First-principles data

We ran DFT-r2SCAN on Sb substituting for Si at the coincidence interface of Si-terminated NiSi2(111) with N-terminated TiN(111) (substituting for Si 1.3 Å from the interface plane, one solute atom per 0.88 nm², matched at 7:12 surface cells, rotated by 10.9°, TiN strained by -2.8% and -2.8%) (remark: not checked against measurements; an idealized interface, with no sites tried inside the TiN) and found that its bulk-to-segregation-site energy difference for the solute, substitutional in bulk NiSi2 as reference (negative = exothermic segregation) is -1.36 eV.

We ran DFT-r2SCAN on ruthenium substituting for nickel at the Σ5 (310)[001] symmetric tilt grain boundary in fluorite NiSi2 (substituting for Ni 0.9 Å from the boundary plane, one solute atom per 0.92 nm²) (remark: not checked against measurements) and found that its bulk-to-segregation-site energy difference for the solute, substitutional in bulk NiSi2 as reference (negative = exothermic segregation) is 0.04 eV.